[HSE06 ΔSCF on r²SCAN+rVV10 geometries] α-cristobalite SiO2(101) surface with 4.9 single silanol groups per nm², C atom (in a molecule with no bond to the surface; bonded to 2 O and C) of intact adsorbed CF3COOH, areal coverage of 0.61 per square nanometer (remark: not checked against measurements; less sure, as electrons probably drifted into a level that the hole pulls down): core-level C 1s binding-energy shift (relative to C bonded to 2 O and C in gaseous CF3COOH) = -0.50 eV
[r²SCAN ΔSCF on r²SCAN+rVV10 geometries] bare monoclinic HfO2(-111), C atom (bonded to 3 H and Al, and to Hf of the surface) of intact adsorbed AlMe2Cl, coverage 0.76 per nm² (remark: not checked against measurements): core-level C 1s binding-energy shift (relative to C bonded to 3 H and Al in gaseous AlMe2Cl) = -1.12 eV, initial-state part of the C 1s shift (relative to C bonded to 3 H and Al in gaseous AlMe2Cl) = 0.19 eV, final-state (screening) part of the C 1s shift (relative to C bonded to 3 H and Al in gaseous AlMe2Cl) = -1.31 eV
[r²SCAN ΔSCF on r²SCAN+rVV10 geometries] Ru(0001) with one hcp-bound O atom per four top-layer Ru atoms (2×2 periodicity), C atom (in C2H6N; bonded to 3 H and N; C-N 1.46 Å) of the adsorbed product of the step Ti(NMe2)4 → Ti(NMe2)3* + NMe2*, areal coverage of 0.99 per square nanometer (remark: not checked against measurements; the product may have lower forms): core-level C 1s binding-energy shift (relative to C bonded to 3 H and N in gaseous Ti(NMe2)4, after adding the adsorbate-free surface's work function) = -0.15 eV, initial-state part of the C 1s shift (relative to C bonded to 3 H and N in gaseous Ti(NMe2)4, after adding the adsorbate-free surface's work function) = 2.34 eV, final-state (screening) part of the C 1s shift (relative to C bonded to 3 H and N in gaseous Ti(NMe2)4, after adding the adsorbate-free surface's work function) = -2.49 eV
[RPBE ΔSCF on r²SCAN+rVV10 geometries] bare Mo(110) slab, C atom (in C5H13O2Si; bonded to 2 H, C and Si) of reacted Si(nPr)(OMe)3 (split into C5H13O2Si (on Mo) and CH3O (on Mo)), areal coverage of 0.65 per square nanometer (remark: not checked against measurements; other products may be lower): core-level C 1s binding-energy shift (relative to C bonded to 2 H, C and Si in gaseous Si(nPr)(OMe)3, after adding the adsorbate-free surface's work function) = -1.21 eV
[HSE06 ΔSCF on r²SCAN+rVV10 geometries] hydroxylated α-Al2O3(0001) surface with 15.3 bridging OH groups per nm², C atom (in C12H27HfO3; bonded to 3 H and C; one of 9 alike) of the adsorbed product of the step O-H* + Hf(OtBu)4 → O-Hf(OtBu)3* + tBuOH, areal coverage of 0.73 per square nanometer (remark: not checked against measurements; the product may have lower forms): core-level C 1s binding-energy shift (relative to C bonded to 3 H and C in gaseous Hf(OtBu)4) = -1.35 eV